Calculated properties

Compound, Space group, Theory, Result
CaMo6Te6, P-6, r²SCAN+rVV10, interband imaginary permittivity ε″ at 3 eV 18; interband imaginary permittivity ε″ at 5 eV 13
Ba₂Cu₂O₃, "C2/m, monoclinic", r2SCAN, single-crystal elastic constant C44 19.0 GPa; single-crystal elastic constant C55 34.6 GPa; single-crystal elastic constant C66 13.7 GPa; single-crystal elastic constant C15 -22.1 GPa; single-crystal elastic constant C25 -4.0 GPa; single-crystal elastic constant C35 -10.8 GPa
Nb₂ZnAl₃, "P6₃/mmc, hexagonal", r2SCAN, lightness (L*) 77; CIELAB red-green coordinate a* 1; b* value 1; CIELAB chroma C* 2
BaSn2Te3, Pmc21, HSE06, theoretical smallest direct gap 0.97 eV; theoretical SOC-corrected band gap 0.84 eV; theoretical lowest direct energy gap with spin–orbit effects 0.91 eV
Ba3PdAu, C2/m, r2SCAN, resistivity–mean free path product along the worst axis 34.0 ×10⁻¹⁶ Ω m²
BaAg₄S₃, "Cmcm, orthorhombic", r2SCAN, m*_DOS (electrons) 0.29 m₀; effective density of states in the conduction band at room temperature 3.8e+18 per cm³; energy separation to the next conduction band 0.94 eV; effective mass (holes) 0.43 m₀; m_h* (DOS) 0.69 m₀; valence-band effective DOS at room temperature 1.4e+19 per cm³
YPt₃Ge, "P4mm, tetragonal", r2SCAN, Pt–Ge nearest-neighbor distance 2.35 Å; Y–Pt nearest-neighbor distance 2.89 Å
Sr₂LaAgTe₄, "P2/m, monoclinic", r²SCAN+rVV10, first-order pressure coefficient of the electronic gap -64.2 meV/GPa; theoretical volume deformation potential of the band gap a_V 2.71 eV; theoretical a_V (lowest direct gap) 2.10 eV; K 42.3 GPa
Mn5Fe5C4, P1, r2SCAN, Mn-3d N(E_F) per eV per Mn atom 0.51; Fe-3d N(E_F) per eV per Fe atom 0.45; C-2p N(E_F) per eV per C atom 0.16
Cs₂AgGdBr₆, "Fm3̄m, cubic", r²SCAN+rVV10, valence-band effective DOS at room temperature 2.5e+20 per cm³; energy separation to the next valence band of the same spin 0.00 eV; energy separation between the spin-up and spin-down valence-band maxima 0.05 eV
CaMg₄Sn₃, "P4/mmm, tetragonal", r2SCAN, mean Bader basin volume V_Bader of Ca 17.5 Å³; mean Bader basin volume V_Bader of Mg 8.0 Å³; mean Bader basin volume V_Bader of Sn 54.3 Å³
SrGaNbO₅, "C2/c, monoclinic", r2SCAN, cell volume per atom 13.7 Å3/atom
Y₂RuPtAl₄, "Amm2, orthorhombic", r2SCAN, Y 4d electron count per atom (filled states) 2.0; mean energy of the filled yttrium 4d states measured from the Fermi level -2.41 eV; Ru 4d electron count per atom (filled states) 7.7; mean energy of the filled ruthenium 4d states measured from the Fermi level -2.12 eV; Pt 5d electron count per atom (filled states) 9.0; mean energy of the filled platinum 5d states measured from the Fermi level -4.20 eV
InGeTaS₅, "P1̄, triclinic", r2SCAN, EFG tensor eigenvalue V_zz for In -5.27 ×10²¹ V/m²; EFG asymmetry (In) 0.73; absolute value of the nuclear quadrupole coupling constant of indium 98.4 MHz; In NQR frequency ν_NQR (highest line) 15.7 MHz; EFG tensor eigenvalue V_zz for Ge 4.09 ×10²¹ V/m²; EFG asymmetry (Ge) 0.27
ScMgZn₁₇, "R3m, rhombohedral", r2SCAN, formation energy from the elements -0.12 eV per atom
BaSr2F6, I4/mmm, r²SCAN shifted to the HSE06 gap, long-wavelength index of refraction 1.48; high-frequency dielectric constant 2.18; refractive index at 589 nm 1.48; optical anisotropy Δn in the long-wavelength limit 0.002; Δn at 589 nm 0.002; V-number 100
adamite-type cobalt hydroxyphosphate, -, r²SCAN+U, effective mass of electrons along the crystallographic c axis 8.2 m₀
Y₃Pd₂Sn₄, "C2/m, monoclinic", r2SCAN, lightness (L*) 74; CIELAB red-green coordinate a* 1; b* value -1; CIELAB chroma C* 1
Cs₂CaMgSb₂, "P4̄m2, tetragonal", r²SCAN+rVV10, energy separation between the two highest valence bands 0.00 eV
RbNaAs₂O₆, "C2/c, monoclinic", r2SCAN, effective mass of electrons at an angle of 6° to the crystallographic c axis 0.48 m₀; electron effective mass along b 0.60 m₀; effective mass of conduction electrons along a direction inclined 6° to the reciprocal lattice vector a* 0.63 m₀
SrCu₃, "P6₃/mmc, hexagonal", r2SCAN, lightness (L*) 80; CIELAB red-green coordinate a* 2; b* value 7; CIELAB chroma C* 7
C8H14N2O2, P-1, r²SCAN+rVV10, mean Bader basin volume V_Bader of C 8.3 Å³; mean Bader basin volume V_Bader of H 6.1 Å³; mean Bader basin volume V_Bader of O 17.1 Å³; mean Bader basin volume V_Bader of N 9.4 Å³
Cu2RhSeS2, C2/m, r2SCAN, "plasma energy 1.76 eV; RMS Fermi velocity 1.94 ×10⁵ m/s; ρλ 32.6 ×10⁻¹⁶ Ω m²; minimum plasma energy ħω_p 0.84 eV; ω_p,max 2.66 eV; resistivity scaling figure of merit ρλ for the best axis 14.7 ×10⁻¹⁶ Ω m²"
HfTaAl6, P4/mmm, r2SCAN, single-crystal elastic constant C11 239 GPa; single-crystal elastic constant C12 97.9 GPa; single-crystal elastic constant C13 53.0 GPa; single-crystal elastic constant C33 264 GPa; single-crystal elastic constant C44 112 GPa; single-crystal elastic constant C66 146 GPa